We ran LDA on Ta$_3$Ir$_4$Zn (#10) and found that its enthalpy of formation is -0.49 eV/atom. When YNi2P2 (I4/mmm) is calculated with r²SCAN, the enthalpy of formation is -1.09 eV/atom. We ran r²SCANh on MnTiO$_4$ (#65) and found that its enthalpy of formation is -2.62 eV/atom. When PbBi$_2$O$_4$ (#166) is calculated with optB86b-vdW, the enthalpy of formation is -1.18 eV/atom. When Cu$_3$S$_2$ (#166) is calculated with r²SCAN, the enthalpy of formation is -0.23 eV/atom. We ran r²SCAN on ZnAlON (#14) and found that its enthalpy of formation is -1.65 eV/atom. We ran r²SCAN+rVV10 on Li2In3GaAs2Te2Se2 (P-4m2) and found that its enthalpy of formation is -0.67 eV/atom. We ran r²SCAN on BeSiN$_2$ (beryllium silicon nitride) (#122) and found that its enthalpy of formation is -1.37 eV/atom. When Na$_8$Mg$_9$Al$_6$SiP$_{16}$ (#1) is calculated with r²SCAN, the enthalpy of formation is -0.76 eV/atom. We ran r²SCAN+rVV10 on Ta$_{15}$VW$_{16}$O$_{87}$Se (#160) and found that its enthalpy of formation is -2.60 eV/atom. We ran r²SCANh on CaUZr22O24N16 (Pm) and found that its enthalpy of formation is -2.91 eV/atom. When MgGa$_3$Te$_4$ (#164) is calculated with r²SCAN, the enthalpy of formation is -0.55 eV/atom. We ran r²SCAN on Fe$_5$Co$_4$Ge (#65) and found that its enthalpy of formation is -0.18 eV/atom. We ran HSE06 on BaMnO$_3$ (barium manganite) (#221) and found that its enthalpy of formation is -2.13 eV/atom. When CsTi6InSnBi4 (R3m) is calculated with r²SCAN+rVV10, the enthalpy of formation is -0.29 eV/atom. We ran r²SCAN on Ba$_8$SnO$_6$ (#63) and found that its enthalpy of formation is -2.35 eV/atom. When YPt$_4$Cu$_6$Au$_2$ (#71) is calculated with r²SCAN, the enthalpy of formation is -0.35 eV/atom. When CaCdS2 (R-3m) is calculated with r²SCAN+rVV10, the enthalpy of formation is -1.60 eV/atom. When black dioptase (CuSiO3) (R-3) is calculated with r²SCAN, the enthalpy of formation is -2.07 eV/atom. When CsRbKSnBS₅ (P-1) is calculated with r²SCAN+rVV10, the enthalpy of formation is -1.08 eV/atom. We ran r²SCAN on TiMoAl$_6$ (#65) and found that its enthalpy of formation is -0.41 eV/atom. When CsHf$_6$GaSi$_9$Te$_2$ (#115) is calculated with r²SCAN+rVV10, the enthalpy of formation is -0.70 eV/atom. We ran r²SCAN+rVV10 on Ti$_9$S$_{28}$ (#150) and found that its enthalpy of formation is -0.88 eV/atom. When Y$_3$Bi$_2$Se (#164) is calculated with r²SCAN+rVV10, the enthalpy of formation is -1.42 eV/atom. We ran r²SCAN on Be$_2$OS (#122) and found that its enthalpy of formation is -1.86 eV/atom. When CsCdAlTe$_3$ (#20) is calculated with r²SCAN+rVV10, the enthalpy of formation is -0.77 eV/atom. We ran HSE06 on Tl3InTiGeO10 (Pm) and found that its enthalpy of formation is -1.44 eV/atom. We ran r²SCAN on BeAl$_2$SiO$_6$ (#33) and found that its enthalpy of formation is -3.12 eV/atom. We ran r²SCAN on Hf$_2$Ta$_4$Rh$_7$Sb$_6$As (#1) and found that its enthalpy of formation is -0.71 eV/atom. We ran r²SCAN on MgCo$_4$Si$_2$ (#136) and found that its enthalpy of formation is -0.20 eV/atom. When HePd$_7$Al$_{12}$ (#156) (nonmagnetic calculation) is calculated with r²SCAN, the enthalpy of formation is -0.61 eV/atom. In the lab, ZrAl (Cmcm) shows a formation enthalpy of -85 kJ/mol. When ZrAl (#166) is calculated with r²SCAN, the enthalpy of formation is -0.54 eV/atom.